amorphous mixed oxide of indium, gallium and zinc in the atomic proportions 4:2:3, O atom (bonded to 2 In and 1 Ga; 2.62 Å from the defect) at an O vacancy holding two H (charge +2; as one H on metal and a hydroxyl; the missing O was bonded to 3 In; nearest metals In at 2.1 Å, In at 2.5 Å, Zn at 2.8 Å, In at 2.9 Å and Zn at 3.4 Å); DFT (r2SCAN) (remark: not checked against measurements; a learned potential made the glass; without the cell's charged background, about 0.2 eV higher per unit of positive charge; with the core hole its sign may differ); O 1s BE shift (initial state only) vs. mean O BE of the defect-free film: -0.48 eV; O 1s binding energy shift without final-state effects, relative to the same atom in the absence of the defect: 0.01 eV
gas-phase reaction HfFCl3 → HfCl3 + F; a collision-limit estimate on ωB97M-V//PBE0-D3(BJ) (remark: not checked against measurements); log10 of the upper limit to the high-pressure-limit rate constant (s⁻¹) at 200 °C: -55.6; log10 of the upper limit to the high-pressure-limit rate constant (s⁻¹) at 300 °C: -43.0; log10 of the upper limit to the high-pressure-limit rate constant (s⁻¹) at 400 °C: -34.2